With r²SCAN, we obtain for SrPd (Pnma) an average Bader volume of Sr of 21.0 Å³ and an average Bader volume of Pd of 33.4 Å³.

With r2SCAN+U, we obtain for Bi₂CoPdO₆ (P2₁/c, No. 14) an average Bader volume of Bi of 16.7 Å³, an average Bader volume of Co of 8.9 Å³, an average Bader volume of Pd of 10.9 Å³ and an average Bader volume of O of 11.7 Å³.

Calculations on ScZrRuAl (P4mm) with r²SCAN yield an average Bader volume of Sc of 11.0 Å³, an average Bader volume of Zr of 15.0 Å³, an average Bader volume of Ru of 23.8 Å³ and an average Bader volume of Al of 22.4 Å³.

With r2SCAN+rVV10, we obtain for Pd₄Te₃Br₄ (P1̄, No. 2) an average Bader volume of Pd of 18.9 Å³, an average Bader volume of Te of 30.6 Å³ and an average Bader volume of Br of 32.1 Å³.

With r2SCAN+rVV10, we obtain for PdAu2Te6 (P-31m) an average Bader volume of Pd of 18.2 Å³, an average Bader volume of Au of 22.5 Å³ and an average Bader volume of Te of 27.5 Å³.

Calculations on CsMnF4·2H2O (C2/c) with r2SCAN+U yield an average Bader volume of Cs of 35.6 Å³, an average Bader volume of Mn of 7.8 Å³, an average Bader volume of O of 18.5 Å³, an average Bader volume of H of 1.6 Å³ and an average Bader volume of F of 16.2 Å³.

Calculations on KCuHgF₆ (P312, No. 149) with r²SCAN yield an average Bader volume of K of 20.7 Å³, an average Bader volume of Cu of 7.0 Å³, an average Bader volume of Hg of 19.5 Å³ and an average Bader volume of F of 16.1 Å³.

With r²SCAN, we obtain for Bi₂TeO₆ (P2₁/c, No. 14) an average Bader volume of Bi of 21.1 Å³, an average Bader volume of Te of 8.3 Å³ and an average Bader volume of O of 15.5 Å³.